According to GAM, a neutral oxygen-site vacancy (site 1 of 8) in monoclinic barium strontium zirconium oxide (BaSr3Zr4O12) [Pm] (pure-element reservoirs, 40-atom supercell) (remark: doubtful: it includes the strain energy of another functional's geometry) has a ΔEf of 6.1 eV.
According to HSE06, a neutral oxygen interstitial defect in orthorhombic Ga3Al2B3P8 [P222] (pure-element reservoirs, 32-atom supercell) (remark: doubtful: it includes the strain energy of another functional's geometry) has a ΔEf of -2.0 eV.